vdW-DF-cx+U run on Nb2CuS5O in P1, #1 (remark: doubtful: it includes the strain energy of another functional's geometry) finished: mixing energy relative to CuNb2O6 and CuNb2S6 in the P-1 structure = 48.28 meV atom⁻¹